Calculated properties

When the Sc₂B₃C (012) surface in Pmma is calculated with r2SCAN, the E_surf is 2.36 J/m².
We ran r2SCAN on the (011) surface of La12Ta3ReO28 in Pm (remark: may be polar) and found that its E_surf is 0.95 J/m².